Calculated properties

r²SCAN ΔSCF on r²SCAN+rVV10 geometries run on clean CoSi2(111) surface with Si–Co–Si trilayer termination, surface Si atom (bonded to Co, and to 2 Cl and P of the adsorbate; 1.1 Å above the adsorbate-free surface's top heavy atom) beside reacted PCl3 (split into P (on Co and Si), 2 × Cl (on Si) and Cl (on Co and Si)), surface concentration Γ = 0.91 nm⁻² (remark: its lab check passed, but had no case like this; other products may be lower) finished: core-level Si 2p3/2 binding energy (from the Fermi level, calibrated to one measured line) = 100.72 eV, core-level Si 2p3/2 binding-energy shift (relative to the substrate's own line) = 1.33 eV, initial-state part of the Si 2p3/2 shift (relative to the substrate's own line) = 1.16 eV, final-state (screening) part of the Si 2p3/2 shift (relative to the substrate's own line) = 0.17 eV
rev-vdW-DF2 run on N2O(ads) → NO(ads) + N(ads) on Rh(111) at an O precoverage of 9.9 nm⁻², slab area 1.01 × 10⁻¹⁴ cm² per cell (remark: this method missed its lab check on clean surfaces' barriers; the barrier may be far too high, as the path may not begin at the reactant's lowest pose; the layer rearranges into a higher form than its reference, and a lower one may exist; the search may have missed a lower arrangement of the layer; the saddle is mainly another motion than the bond's breaking) finished: activation barrier from the adsorbed reactant = 1.48 eV, energy of the transition state relative to the gas-phase reactant = 1.26 eV
PBEsol on r²SCAN geometries run on HfB2 (space group P6/mmm, No. 191), Sn_i diffusion (remark: not checked against measurements) finished: migration barrier (within the (001) plane) = 3.43 eV, upper bound on the migration barrier (in all three dimensions) = 6.11 eV, energy of the true interstitial above the lowest form, where it takes a host atom's site = 5.17 eV, migration barrier as a true interstitial, never resting on a host atom's site = 0.94 eV
HSE06 on r²SCAN geometries run on amorphous oxide of In and Ga in the atomic ratio 1:5, Ga atom (bonded to 4 O; to 5 O without the defect; 3.31 Å from the defect) at an O vacancy with two H 3.9 and 4.1 Å away (charge 0; as two H on metals; the missing O was bonded to 3 Ga; the metals nearest to the vacant site are Ga at 2.1 Å, Ga at 2.1 Å, Ga at 2.8 Å, Ga at 2.9 Å and Ga at 2.9 Å) (remark: such values missed their lab check; a learned potential made the glass; includes a lasting rearrangement of the glass) finished: quadrupole coupling C_Q of ⁷¹Ga = 20.0 MHz